Simulation summary

With PBE0-D3(BJ) on r2SCAN+rVV10 geometries, we obtain for the reaction Si-O + NH3 → Si-NH2 + H-O of one molecule with one Si-O bond in amorphous SiO2 with one OH group to six Si (modelled as Si36O75H6) (at one 1.62 Å bond picked for a low product, with the attacked Si bonded to 4 O, and the leaving O to 2 Si at an angle of 152° to the bond) (remark: barely checked against measurements; the glass is a bond-switching model; probably about 0.2 eV too low, to judge by coupled cluster on molecules) a reaction barrier measured from the free molecule and the empty glass of 0.65 eV and a barrier height from the molecule's lowest-energy configuration adjacent to the bond of 1.42 eV.
Calculations on an O atom (neighbours Ga at 1.82 Å (which has 4 O), Zn at 1.96 Å (4 O), In at 2.05 Å (5 O)) in low-density amorphous InGaZnO4 (5.53 g/cm³) (defect-free quenched configuration #2, spectral broadening 1 eV, measured ZnO peak used as the energy calibration standard) with r2SCAN with half a core hole (remark: such values missed their lab check; a learned potential made the glass) yield an onset energy of the oxygen K-edge NEXAFS spectrum at the 0.25 Mb level of 532.15 eV, a center of mass of the O K-edge XAS spectrum between 528 and 548 eV of 538.93 eV, an oxygen K-edge absorption peak energy (1st of 3 peaks) of 534.9 eV, an O K-edge XAS peak position (peak 2 of 3) of 538.3 eV and an energy of the 3rd of 3 absorption maxima at the oxygen K edge of 545.6 eV.
With PBEsol, we obtain for the perovskite phase of BaTiO3 ((001) film at +1% biaxial strain, space group Amm2, pseudocubic axes a ≤ b, single domain at 0 K and fixed strain) (remark: the same calculation in r2SCAN+rVV10 missed its lab check; a very soft mode makes the permittivity uncertain normal to the film; functionals disagree over twofold along one direction; the cell is polar, so this may be a frozen ferroelectric's response) an average static dielectric constant of 340, an out-of-plane static dielectric constant of 950, a static κ along the a axis of 36.6, a static κ along the b axis of 36.6 and a static dielectric tensor component εcc of 950.
With HSE06 + one-dimensional multiphonon theory, we obtain for a vacant N site (VN) in gallium nitride (overall spin moment 1 μB when the defect charge is +2, 0 μB when it is +1) (remark: one charge is never the lowest (negative U); depends on where the coupling is taken; such values missed their lab check badly, and real capture can be far faster) a direct MPE hole capture cross section at room temperature (initial charge +1) of 5.2e-20 cm², a direct MPE hole capture cross section at 150 K (initial charge +1) of 4.6e-21 cm², a direct MPE hole capture cross section at 450 K (initial charge +1) of 1.5e-19 cm², a direct multiphonon hole capture coefficient at room temperature for the defect in charge state +1 of 5.2e-13 cm³/s and a local Arrhenius activation energy of the cross-section for capturing a hole at charge +1, near 300 K of 0.08 eV.
With a mean-field microkinetic model on r2SCAN+rVV10//rev-vdW-DF2 (worse than guessing on published processes), we obtain for thermal atomic layer deposition of IrAl from Ir(CH2CHCH2)(CO)3, followed by AlI3 and then H2, on the mixed Al/Ir-terminated IrAl(110) surface (doses: 10 Pa for 2 s then 100 Pa for 10 s then 100 Pa for 10 s, with 5 s purges) (remark: this model missed its lab check; growth from the precursor alone may be false; the model has no sink for the precursor's carbon, so any that stays limits growth; no sign that the precursor is stable) a T_max of the ALD window (temperature scan from 50 to 400 °C) of 400 °C.
With r2SCAN+rVV10, we obtain for an initially uncovered monoclinic-phase HfO2 (-111) facet following adsorption of 6.9 HCl per square nanometre (surface area of 1.31 nm² per cell) (remark: a rebuilt layer, which a real surface needn't reach) an E_vac(modified) − E_vac(unmodified), each relative to the potential deep in the slab of 1.44 eV.
With ωB97M-V//r2SCAN+rVV10, we obtain for an inhibitor layer of CF3C2H4SH (bound by CF3C2H4SH + OH* → C3H4SF3* + H2O) on amorphous SiO2 with 4.1×10¹⁴ OH/cm² (A = 1.45 nm² per cell) (remark: r2SCAN+rVV10 missed its lab check on layers' densities and losses; one patch of a glass that a learned potential made; the full layer is unfavourable at 200 °C and 100 Pa; the slab has a lower form; this layer may not form) a reaction energy per added molecule from 2.8 to 3.4 per nm² of 0.62 eV and a reaction energy per added molecule from 3.4 to 4.1 per nm² of 0.96 eV.
Calculations on the elementary step OSiO* + * → SiO* + O* on NiSi2(111) with Si termination with optB88-vdW//rev-vdW-DF2 (remark: not checked against measurements) yield a reaction energy with each species adsorbed separately of 1.31 eV.
Calculations on MeCHO adsorbed on amorphous Al2O3 with 7.2 OH per nm² (coverage 0.90 per nm², reacted: 1 of its C on 1 O, its O on 2 Al, H2O came loose from the slab, and in the surface 2 Al-O and 1 O-H bonds opened and 1 O-H bond formed) with ωB97M-V//r2SCAN+rVV10 (remark: not checked against measurements; one small patch, and a learned potential made the glass; the surface is metastable, as it has a lower form; other products may be lower) yield a reactive adsorption energy E_ads vs. gas-phase adsorbate (more negative = stronger binding) of -1.10 eV.
With optB86b-vdW on r2SCAN geometries, we obtain for substitutional Mo (MoRe) in rhenium (P6_3/mmc) (remark: not checked against measurements) a dissolution energy of Mo, referenced to bulk Mo of 0.46 eV.
With r2SCAN+rVV10, we obtain for wurtzite-type Al0.75Sc0.25N doped with magnesium on 2.08% of the cation sites and oxygen on 2.08% of the anion sites (fully relaxed, single Al35Sc12MgN47O SQS, single domain) (remark: not checked against measurements) a piezoelectric stress constant e33 of 2.30 C/m2, a piezoelectric stress constant e31 of -0.74 C/m2, a piezoelectric stress constant e15 of -0.28 C/m2 and a piezoelectric modulus e31,f of a laterally clamped film of -1.98 C/m2.
Calculations on P21/c Hf0.5Zr0.5O2 with 6.25% of the cations replaced by Ge (on a (111) polar-phase template at +3% epitaxial strain, in its own energetically favored orientation, one Hf15Zr15Ge2O64 quasirandom configuration) with LDA (remark: not checked against measurements) yield an εr^S (static, mean) of 19.9, an out-of-plane static permittivity at fixed strain, long axis about 55° and twofold axis about 55° from the film normal, with the normal inside the obtuse monoclinic angle of 19.7, a mean electronic dielectric constant of 5.25, a lowest principal static κ at fixed strain of 16.3, an intermediate principal low-frequency dielectric constant at constant strain, ionic plus electronic of 20.7 and a maximum principal value of the clamped static dielectric tensor (constant strain) of 22.7.